## scandium digermanide (Cmcm), (0 0 1) slab, 5.7 Å film
r2SCAN+SOC results
electronic density of states near the Fermi level (within about 0.2 eV): 0.518 states/eV per atom

## Li$_4$Nb$_4$S$_7$O (Cm)
MACE-MPA-0+D3(BJ) (machine-learned potential) results
highest phonon frequency at q = 0 for the cell used in the calculation: 442.5 cm^-1
mixing energy relative to LiNbO$_2$ and LiNbS$_2$ in the P63/mmc structure: 72.94 meV/atom

## Mg$_8$Au$_3$Bi$_2$ (Cmmm), (0 1 0) slab, 7.3 Å film
r²SCAN results
work function: 4.30 eV

## RhAg$_3$Zn$_4$ (P4/mmm), (1 1 0) slab, 6.5 Å film
HISS results
remark: doubtful
electronic density of states near the Fermi level (within about 0.2 eV): 0.250 states/eV per atom

## Ti4GeSi (P4/mcc), (101) surface, 3.9 Å film
HSE results
work function: 3.81 eV

## Co$_7$Ni$_2$ (P$\bar{3}$1m)
GGA-PBEsol results
formation energy per atom: 0.01 eV atom⁻¹

## SrCa2Zn2 (Cmmm)
r²SCAN results
length of lattice vector a: 4.463 Å
b-axis length: 16.48 Å
c-axis lattice parameter: 4.319 Å
ρ$_{calc}$: 3.122 g/cc
mean NN distance: 2.979 Å
shortest interatomic distance: 2.625 Å

## LaNiO$_6$At (P312)
r²SCAN results
length of lattice vector a: 5.296 Å
c-axis lattice parameter: 5.194 Å

## In$_3$Sn$_3$GaBi (Pmm2)
GGA-PBEsol results
atomic volume: 25.6 Å^3/atom

## Cd$_3$Hg$_2$SeTe$_4$ (Imm2), (1 0 0) slab, 9.1 Å film
r²SCAN results
computed direct band gap: 1.287 eV

## Nb5Cu (P4/mmm), (110) surface, 9.3 Å film
r²SCAN results
surface energy per unit area: 2.27 J m⁻²

## K$_2$AgVS$_4$ (Fddd), (0 1 0) slab, 6.4 Å film
HISS results
remark: doubtful: it includes the strain energy of another functional's geometry
surface energy per unit area: 0.18 J m⁻²